First-principles data

compound	symmetry	method	result	lab value
BC₂N	P6̄m2, hexagonal	r2SCAN+rVV10	bulk modulus 158 GPa	BC2N (cubic): bulk modulus 282 GPa
Al2ZrS5	Cm	r2SCAN+rVV10	volume 21 Å³ per atom	-